Formula  System  Functional  Remark  log10(A_des / s⁻¹) for molecular desorption at 250 °C  log10 of the first-order rate constant for molecular desorption in s⁻¹ at 150 °C  log10 of the first-order rate constant for molecular desorption in s⁻¹ at 250 °C  log10 of the first-order rate constant for molecular desorption in s⁻¹ at 350 °C  log10 of the first-order rate constant for molecular desorption in s⁻¹ at 450 °C
β-Si3N4(0001) with 6.0 OH and 6.0 NH per nm², carrying the product of O-H* + Ru(tmm)(CO)3 → O-Ru(CO)3(tmm·H)*  H2 adsorbed, 1.50 nm² supercell  transition-state theory on r2SCAN+rVV10  not checked against measurements; the slab has a lower form  12.7  12.9  12.9  12.9  12.8
amorphous SiO2 surface of 4.1 OH/nm² carrying the O-MoOCl3* product of the MoOCl4 step O-H* + MoOCl4 → O-MoOCl3* + HCl  H2 adsorbed, 1.45 nm² supercell  transition-state theory on r2SCAN+rVV10  not checked against measurements; one patch of a glass that a learned potential made; the slab has a lower form  11.3  12.1  12.0  11.8  11.7